Computed values

| Compound | Space group | System | Theory | Energy relative to the unstrained structure [meV/atom] | ⟨σ∥⟩ (tension positive) [GPa] |
|---|---|---|---|---|---|
| Hg4SSeTe2 | I-4 | +0.8% biaxial strain in the (100) plane | MACE-MPA-0 (machine-learned potential) | 0.461 | 0.280 |